Simulation summary

## the second transition state in the aqueous cleavage of the In-P bond of In(OH)2(H2O)-PH2 (a cluster model of InP) by water, 4 further explicit waters, in pure water, hydrolysis; at this point: In-P breaks
B3LYP-D4/C-PCM results
internuclear distance of the scissile In–P bond to the leaving group: 3.519 Å
absolute value of the imaginary frequency: 37 cm-1